DFT results

clean (010)-oriented NiSi surface (Pnma convention, b shorter than a and c), surface Si atom (bonded to 5 Ni; level with the surface's top heavy atom; one of 4 alike) | r²SCAN on r²SCAN+rVV10 geometries (remark: the thin slab distorts; the surface is metastable, as it has a lower form) | ground-state Bader charge of Si 0.32 e | Bader charge of Si with the core hole (hole charge included) -0.37 e
alpha-Al2O3 (R-3c), interstitial Al, charge +2, spin 1/2, about C3 symmetry, nucleus: Al with 6 O at 1.91 to 1.99 Å and 1 Al at 2.25 Å, part of the defect, 2.25 Å from the atom with the most spin | DD-PBE0 on HSE06 geometries (remark: this charge is never the stable one) | e²qQ/h of ²⁷Al -13.0 MHz | net unpaired spin inside the atomic Voronoi polyhedron 0.201 electrons
hydroxylated (-111) surface of monoclinic HfO2 with 2.3 terminal and 2.3 bridging OH groups per nm², O atom (in C6H17HfN2O; bonded to H and Hf, and to Hf of the surface) of the adsorbed product of the step O-Hf(NEtMe)3* + H2O → O-Hf(NEtMe)2(OH)* + HNEtMe (earlier: Hf(NEtMe)4 binds at O-H and loses NEtMe as HNEtMe), coverage 0.76 × 10¹⁴ cm⁻² | PBEsol ΔSCF on r²SCAN+rVV10 geometries (remark: not checked against measurements; the product may have lower forms) | oxygen 1s core-electron binding energy shift (ΔCEBE) from O bonded to 2 H in gaseous H2O -2.61 eV
amorphous SiO2 film surface with an areal OH density of 4.1/nm², reaction [CH3O3S]* + Mo(CO)6 → [CH3O3S]Mo(CO)5* + CO at a full inhibitor layer of methanesulfonic acid (bound by MeSO3H + OH* → CH3SO3* + H2O; 3.4 per nm²), cell footprint 1.45 nm², gas pressure set to 10 Pa | transition-state theory on ωB97M-V//r²SCAN+rVV10 (remark: not checked against measurements; one patch of a glass that a learned potential made; the slab has a lower form; with estimated vibrations) | base-10 logarithm of the per-site net rate in s⁻¹ at 150 °C, assuming no competing reactions -9.6 | base-10 logarithm of the per-site net rate in s⁻¹ at 250 °C, assuming no competing reactions -7.7 | base-10 logarithm of the per-site net rate in s⁻¹ at 350 °C, assuming no competing reactions -6.4
a shorted capacitor of tetragonal (P4mm) BaTiO3 (001) between Ni-ended NiAl(001) electrodes, 16 cation planes thick, ending in TiO2 below and BaO above, CsCl-type NiAl strained to fit the film, abrupt single-domain model, polarized toward the top interface, planes counted from the interface that the polarization points away from | r²SCAN+rVV10 (remark: not checked against measurements) | out-of-plane polar shift between the cation and anion sublattices at cation layer 13 0.14 Å | out-of-plane polar shift between the cation and anion sublattices at cation layer 14 0.13 Å | out-of-plane polar shift between the cation and anion sublattices at cation layer 15 0.14 Å | out-of-plane polar shift between the cation and anion sublattices at cation layer 16 0.12 Å
the gas-phase dissociative electron attachment e⁻ + BBr3(py) → BBr2(py)⁻ + Br, py: pyridine | ωB97M-V//ωB97X-D3(BJ) (remark: not checked against measurements) | thermochemical threshold at 0 K 1.99 eV
atomic I adlayer on Si-terminated TiSi(210) (b < c < a), cell cross-section 0.97 nm^2 | optB88-vdW//rev-vdW-DF2 (remark: not checked against measurements) | mean formation energy per adsorbate at 1.0 per nm², against I2(g) -1.60 eV | mean formation energy per adsorbate at 3.1 per nm², against I2(g) -1.65 eV | mean formation energy per adsorbate at 4.1 per nm², against I2(g) -1.67 eV | mean formation energy per adsorbate at 5.1 per nm², against I2(g) -1.58 eV | mean formation energy per adsorbate at 6.2 per nm², against I2(g) -1.52 eV | mean formation energy per adsorbate at 7.2 per nm², against I2(g) -1.47 eV
gaseous WO2, name: tungsten dioxide | binary-encounter-Bethe (BEB) theory on Hartree-Fock orbitals with an ωB97M-V threshold (remark: not checked against measurements; Hartree-Fock's electronic state may differ from DFT's; spin-contaminated) | total electron-impact ionization cross section at 70 eV 7.18 Å² | total electron-impact ionization cross section at 100 eV 7.19 Å² | total electron-impact ionization cross section at 200 eV 6.02 Å² | total electron-impact ionization cross section at 500 eV 3.72 Å² | total electron-impact ionization cross section at 1000 eV 2.30 Å²
neutral aqueous hydrolysis of Ga(OH)2(H2O)–AsH2 (a cluster mimicking GaAs) at the Ga–As bond, no further explicit waters, etchant at 1 mol/L, hydrolysis | DLPNO-CCSD(T)/CBS//B3LYP-D4 plus ωB97M-V/SMD solvation (remark: this method missed its lab check; the metal has fewer neighbors than in many solids, so may react far more easily than its film; the metal may hold too few waters; ωB97M-V's barriers on metals are below measured ones) | effective activation Gibbs energy at 25 °C (maximum rise above the lowest preceding minimum, reactants included) 107.4 kJ mol⁻¹ | common logarithm of the transition-state theory (TST) rate per bond per second in pure water at 25 °C -6.0
bulk YF3 (Pnma), etch reaction YF3(s) + HI(g) → YF2I(g) + HF(g) | HSE06-D3(BJ)//r²SCAN+rVV10 (remark: only r2SCAN+rVV10 has a lab check's verdict) | ΔE_rxn per atom removed (overall reaction) 4.42 eV
isolated neutral Cd–Bi atom pair, lowest of the calculated electronic states | scalar-relativistic r²SCAN | energy of the second-lowest electron configuration found relative to the lowest at r = 2.6 Å 0.29 eV | energy of the second-lowest electron configuration found relative to the lowest at r = 2.8 Å 0.58 eV
the gas-phase dissociative electron attachment e⁻ + SnF(OH) → SnF + OH⁻ | ωB97M-V//ωB97X-D3(BJ) (remark: not checked against measurements) | thermochemical threshold at 0 K 2.40 eV